{"formula": "Ag at the Σ7 (111) twist grain boundary in fcc Cu", "case": "solute in place of Cu, solute density per area 0.86 nm⁻²", "xc": "r2SCAN + Landauer transport", "remark": "this method missed its lab check on pure metals' clean boundaries; the solute changed the boundary's structure; may not be converged", "additional specific resistance due to the solute [fΩ m²]": 0.002, "Sharvin-corrected specific resistance [fΩ m²]": 0.105, "1 − T̄ (T̄ = mean electron transmission probability) [%]": 10.5, "Landauer conductance divided by cross-sectional area [×10¹⁵ S/m²]": 0.9981}
{"formula": "reaction Rh(MeCp)(chd)* → Rh(cyclo[CH2CHCHCHCHCH])(MeCp)* + H* on Rh(111)", "case": "chd: 1,3-cyclohexadiene", "xc": "rev-vdW-DF2", "d(C–H) at the transition state for the bond being cleaved [angstrom]": 1.48, "absolute value of the transition-state imaginary frequency, frozen slab [1/cm]": 835, "net QTAIM charge on the adsorbate in the transition state [e]": 0.17, "E_ZPE(TS) − E_ZPE(IS) [eV]": -0.13}